Computed values

## reaction MoCp2Cl2* + O* → Mo(cyclo[CCHCHCHCH])CpCl2* + OH* on Mo(110)
r2SCAN+rVV10//rev-vdW-DF2 results
remark: this method puts whole depositions too far uphill
reaction energy (each species adsorbed separately): -2.88 eV

## a-InGaZnO4 (cooling rate 270 K/ps), O atom (bonded to 2 In, 1 Ga and 1 Zn; 3.74 Å from the defect) at an O vacancy holding one H (charge -1; as H on metal; the missing O was bonded to 1 In, 1 Ga and 2 Zn; nearest metals Zn at 1.7 Å, Zn at 1.8 Å, Ga at 1.8 Å, In at 2.6 Å and Zn at 3.3 Å)
DFT (r2SCAN) results
remark: such values missed their lab check; a learned potential made the glass; it may ionize in a larger cell; metals trap two of the electrons, and in HSE06 such forms are almost never as stable as charge +1
quadrupole coupling C_Q of ¹⁷O: 2.85 MHz
field-gradient asymmetry η: 0.83